RPA (VASP, free layers: 2, k points: 12, layers: 4) run on oxygen on a monolayer of Co on Ni(111) at +3% strain finished: adsorption energy of oxygen at a coverage of 1/4 ML = -2.73 eV, energy of adsorption of additional oxygen from 1/4 up to 1/2 monolayer coverage = -1.51 eV
r²SCAN (VASP, free layers: 2, k points: 16, layers: 4) run on oxygen chemisorbed on a one-atom-thick nickel overlayer on the (111) face of copper finished: adsorption energy of oxygen at a coverage of 1/4 ML = -2.87 eV